When a C atom (bonded to 3 H and C; one of 2 alike) of intact adsorbed acetylacetone (enol) on pristine Al(111) (adsorbate coverage of 0.91 per nm²) is calculated with r2SCAN on r2SCAN+rVV10 geometries, the C Bader charge (ground state) is -0.03 e. When a C atom (bonded to H, 2 C and Co; one of 4 alike) of intact adsorbed CoCp(CO)2 on Si(100)-p(2×2) (clean, buckled dimers) (adsorbate coverage of 0.85 per nm²) is calculated with r2SCAN on r2SCAN+rVV10 geometries (remark: partly dissociated, with a bond stretched by over 18%; less sure, as electrons probably drifted into a level that the hole pulls down), the net Bader charge of the core-ionized carbon atom, core-hole charge included is -1.13 e and the adsorbate Bader electron gain in the core-hole state (overstates charge transfer) is 0.40. When a C atom (in C6H19HfN4; bonded to 3 H and N; one of 2 alike) of the adsorbed product of the step O-Hf(NEtMe)3* + N2H4 → O-Hf(NEtMe)2(NHNH2)* + HNEtMe (earlier: Hf(NEtMe)4 binds at O-H and loses NEtMe as HNEtMe) on silanol-terminated SiO2 (α-cristobalite, (101) face) with 4.9 single ≡Si–OH sites per nm² (adsorbate coverage of 0.61 per nm²) is calculated with r2SCAN on r2SCAN+rVV10 geometries (remark: the product may have lower forms), the C Bader charge (ground state) is 0.36 e, the net Bader charge of the core-ionized carbon atom, core-hole charge included is -0.74 e, the adsorbate Bader electron gain in the core-hole state (overstates charge transfer) is 0.10 and the range (max − min) of C 1s shifts over like atoms in the initial-state approximation is 0.26 eV. We ran r2SCAN on r2SCAN+rVV10 geometries on a C atom (bonded to 3 H and C; C-C 1.50 Å) of intact adsorbed acetylacetone (enol) on pristine Ir(111) (adsorbate coverage of 0.98 per nm²) and found that its C Bader charge (ground state) is -0.02 e, its net Bader charge of the core-ionized carbon atom, core-hole charge included is -1.12 e and its adsorbate Bader electron gain in the core-hole state (overstates charge transfer) is 0.55. We ran r2SCAN on r2SCAN+rVV10 geometries on a C atom (bonded to 3 H and Si; one of 2 alike) of intact adsorbed SiMe2(NMe2)2 on amorphous InGaZnO4 surface at a coverage of 6.9 OH per nm² (adsorbate coverage of 0.86 per nm²) (remark: one small patch, and a learned potential made the glass; the surface is metastable, as it has a lower form; a bond of the surface opens) and found that its C Bader charge (ground state) is -0.84 e, its net Bader charge of the core-ionized carbon atom, core-hole charge included is -1.46 e, its adsorbate Bader electron gain in the core-hole state (overstates charge transfer) is 0.11 and its range (max − min) of C 1s shifts over like atoms in the initial-state approximation is 0.28 eV. When a C atom (bonded to 3 H and N; one of 8 alike) of intact adsorbed Zr(NMe2)4 on amorphous HfO2 surface at a coverage of 6.7 OH per nm² (adsorbate coverage of 0.84 per nm²) is calculated with r2SCAN on r2SCAN+rVV10 geometries (remark: one small patch, and a learned potential made the glass; at best metastable, as a reacted form is lower; a bond of the surface opens), the C Bader charge (ground state) is 0.42 e, the net Bader charge of the core-ionized carbon atom, core-hole charge included is -0.73 e, the adsorbate Bader electron gain in the core-hole state (overstates charge transfer) is 0.12 and the range (max − min) of C 1s shifts over like atoms in the initial-state approximation is 0.49 eV. When a C atom (bonded to 3 H and S) of intact adsorbed MeSH on pristine W(110) (adsorbate coverage of 0.88 per nm²) is calculated with r2SCAN on r2SCAN+rVV10 geometries (remark: at best metastable, as a reacted form is lower), the C Bader charge (ground state) is -0.22 e, the net Bader charge of the core-ionized carbon atom, core-hole charge included is -1.12 e and the adsorbate Bader electron gain in the core-hole state (overstates charge transfer) is 0.69. When a C atom (bonded to O and 2 C, and to Ti of the surface) of intact adsorbed hexafluoroacetylacetone (enol) on fully oxygen-covered TiN(111), with the O adatoms extending the N sublattice and a third of them carrying H (adsorbate coverage of 1.08 per nm²) is calculated with r2SCAN on r2SCAN+rVV10 geometries (remark: an idealized termination; a bond of the surface opens), the C Bader charge (ground state) is 0.37 e, the net Bader charge of the core-ionized carbon atom, core-hole charge included is -0.59 e and the adsorbate Bader electron gain in the core-hole state (overstates charge transfer) is 0.59.